compound; case; method; remark; result
N on O's site with added F near the interface of amorphous Al2O3 on amorphous InGaZnO4; 6.5 Å into the amorphous InGaZnO4 from interface 1; hybrid DFT (HSE06); "one site in one model; the glass itself may hold the carrier; includes a wider rearrangement of the stack; an unsure charge correction; its depth differs with its charge; this method missed its lab check"; "ε(+4/0) − E_VBM, a-InGaZnO4 2.35 eV; ε(+4/-2) − E_VBM, a-InGaZnO4 2.36 eV"
interstitial O atom in the vicinity of the a-SiO2/a-InGaZnO4 interface; 0.4 Å into the amorphous InGaZnO4 from interface 2, bonded to 1 O + 1 Si at charge +1, bonded to 1 Si + 1 Zn at charge -2; DFT (r2SCAN); "one site in one model; a metastable level in HSE06; the glass itself may hold the carrier; the defect moves or rebonds away from this site; the same calculation in HSE06 missed its lab check"; ε(0/-1) − E_VBM, a-InGaZnO4 0.89 eV